Task: estimate the DFT-PBEsol result for Pd₂AuZn₃ (space group P4/mmm, No. 123) (+1.5% (001) biaxial strain) (remark: without LO-TO splitting).
Answer: top zone-centre optical mode 201 cm^-1

Q: What does vdW-DF2 give for 1T-TiTe₂ (space group P3̄m1, No. 164) (remark: without LO-TO splitting)?
A: The top zone-centre optical mode is 217 cm^-1.

Q: What does DFT (LDA) give for ordered Zr₀.₂₅Ti₀.₇₅S₂ (space group R3̄m, No. 166) (at 3 gigapascals) (remark: without LO-TO splitting)?
A: The top zone-centre optical mode is 391 cm^-1.

Q: What does HSE06+D3(BJ) give for Y4O4I3Br (space group Cm) (remark: without LO-TO splitting)?
A: The top zone-centre optical mode is 542 cm^-1.